Relaxed structures from a DFT study of a vacancy of P next to interstitial H in InP (F-43m)

They can include metastable forms, forms that only their symmetry keeps from distorting, and reference structures, such as a clean host or a free molecule. Many lattices were held, and may come from another functional. Learned potentials proposed many of the starting structures, and made any amorphous part.

A supercell with the defect (1 H, 32 In and 31 P atoms), relaxed in r2SCAN:
64
Lattice="0 0 11.8134 0 11.8135 0 -11.8135 0 0" pbc="T T T"
In -5.9 11.79 0.009
In -2.822 8.789 0.076
In -5.951 6.288 0.298
P -10.316 1.465 1.474
P -4.43 1.479 1.474
P -1.394 4.362 1.454
P -7.393 4.471 1.478
P -10.318 7.381 1.476
P -7.42 10.339 1.45
P -1.447 10.338 1.535
H -3.096 7.27 1.592
In -5.948 8.557 2.57
In -5.889 3.003 2.923
In -2.709 5.968 2.896
In -8.83 0.014 2.961
In -11.801 2.894 2.978
In -8.901 5.867 2.991
In -11.748 8.865 2.985
In -3.011 11.779 2.968
P -4.371 4.547 4.315
P -4.525 10.163 4.252
P -1.516 1.449 4.436
P -7.335 1.497 4.42
P -7.391 7.38 4.387
P -10.359 4.388 4.471
P -1.39 7.41 4.499
P -10.304 10.367 4.457
In -5.882 11.75 5.835
In -0.02 0.002 5.918
In -8.828 2.941 5.919
In -2.981 2.993 5.867
In -5.888 5.939 5.859
In -8.831 8.865 5.904
In -2.999 8.872 5.854
In -11.802 5.881 5.966
P -10.337 1.476 7.382
P -4.448 1.487 7.372
P -7.335 4.44 7.363
P -1.518 4.425 7.411
P -10.318 7.386 7.396
P -4.428 7.39 7.38
P -7.352 10.338 7.389
P -1.522 10.332 7.369
In -8.845 0.014 8.848
In -8.831 5.898 8.845
In -0.028 8.869 8.835
In -0.019 2.941 8.854
In -5.879 3.026 8.919
In -3.012 5.896 8.895
In -5.899 8.853 8.882
In -2.981 11.802 8.874
P -7.348 1.472 10.334
P -1.522 1.495 10.343
P -10.306 4.402 10.305
P -1.449 7.328 10.339
P -7.42 7.411 10.331
P -10.385 10.373 10.301
P -4.388 10.25 10.424
P -4.525 4.608 10.509
In -0.027 0.028 11.804
In -8.831 2.955 11.803
In -3.001 3.005 11.805
In -11.754 5.871 11.809
In -8.911 8.905 11.767

A supercell with the defect (1 H, 32 In and 31 P atoms), relaxed in PBEsol:
64
Lattice="0 0 11.8134 0 11.8135 0 -11.8135 0 0" pbc="T T T"
In -5.89 11.776 0.022
In -2.749 8.786 0.075
In -5.96 6.274 0.367
P -1.418 4.39 1.43
P -10.317 1.479 1.475
P -4.429 1.477 1.477
P -7.409 4.449 1.491
P -10.318 7.382 1.475
H -3.079 7.383 1.479
P -7.412 10.322 1.458
P -1.417 10.376 1.522
In -5.969 8.507 2.6
In -5.893 2.991 2.93
In -2.748 5.984 2.877
In -8.83 0.009 2.96
In -0.004 2.909 2.972
In -8.907 5.861 2.996
In -11.747 8.879 2.973
In -3.011 11.767 2.97
P -4.538 10.155 4.248
P -4.379 4.541 4.317
P -7.342 1.491 4.424
P -1.524 1.454 4.429
P -7.412 7.366 4.416
P -10.374 4.389 4.471
P -1.416 7.429 4.47
P -10.305 10.368 4.46
In -5.877 11.746 5.838
In -0.021 0.009 5.914
In -8.832 2.94 5.92
In -2.979 2.985 5.877
In -5.89 5.929 5.869
In -8.828 8.871 5.915
In -3.012 8.876 5.859
In -0.003 5.889 5.954
P -10.337 1.476 7.383
P -4.448 1.478 7.383
P -7.34 4.434 7.369
P -1.523 4.433 7.407
P -10.314 7.382 7.384
P -4.43 7.383 7.384
P -7.342 10.334 7.398
P -1.523 10.336 7.358
In -8.834 0.014 8.849
In -0.021 2.943 8.849
In -0.005 8.877 8.811
In -5.876 3.022 8.929
In -8.825 5.896 8.855
In -3.014 5.889 8.908
In -5.894 8.838 8.896
In -2.979 11.783 8.888
P -7.341 1.463 10.341
P -1.524 1.501 10.337
P -10.306 4.398 10.303
P -1.418 7.338 10.297
P -10.376 10.376 10.295
P -7.408 7.398 10.355
P -4.379 10.225 10.446
P -4.542 4.615 10.521
In -0.005 0.047 11.794
In -8.827 2.949 11.802
In -3.014 3.002 11.795
In -11.747 5.885 11.791
In -8.907 8.903 11.767

A supercell with the defect (1 H, 32 In and 31 P atoms), relaxed in RPBE:
64
Lattice="0 0 11.8134 0 11.8135 0 -11.8135 0 0" pbc="T T T"
In -5.894 11.774 0.026
In -2.757 8.782 0.082
In -5.937 6.289 0.38
P -1.419 4.391 1.431
P -10.312 1.478 1.474
P -4.428 1.477 1.477
P -7.401 4.455 1.485
P -10.315 7.381 1.475
H -3.093 7.384 1.478
P -7.404 10.313 1.465
P -1.419 10.375 1.524
In -5.939 8.484 2.576
In -5.893 2.993 2.928
In -2.757 5.991 2.869
In -8.823 0.008 2.961
In -0.007 2.905 2.972
In -8.905 5.858 2.998
In -11.742 8.879 2.973
In -3.015 11.764 2.973
P -4.545 10.141 4.235
P -4.381 4.55 4.311
P -7.336 1.491 4.425
P -1.53 1.454 4.431
P -7.405 7.374 4.405
P -10.375 4.386 4.474
P -1.418 7.429 4.468
P -10.306 10.373 4.461
In -5.871 11.739 5.833
In -0.025 0.009 5.916
In -8.83 2.937 5.922
In -2.988 2.989 5.874
In -5.895 5.934 5.866
In -8.824 8.874 5.909
In -3.016 8.877 5.856
In -0.006 5.889 5.956
P -10.338 1.476 7.383
P -4.452 1.479 7.384
P -7.336 4.433 7.369
P -1.529 4.432 7.408
P -10.31 7.384 7.382
P -4.43 7.383 7.383
P -7.338 10.334 7.398
P -1.531 10.336 7.359
In -8.832 0.015 8.848
In -0.024 2.942 8.849
In -0.008 8.877 8.809
In -5.869 3.031 8.938
In -8.823 5.895 8.855
In -3.017 5.888 8.91
In -5.895 8.834 8.898
In -2.988 11.782 8.893
P -7.336 1.463 10.34
P -1.529 1.501 10.338
P -10.306 4.396 10.301
P -1.421 7.338 10.298
P -10.377 10.377 10.293
P -7.403 7.392 10.36
P -4.544 4.627 10.534
P -4.383 10.22 10.453
In -0.007 0.048 11.795
In -8.822 2.951 11.801
In -3.016 3.004 11.795
In -11.745 5.885 11.791
In -8.905 8.905 11.766
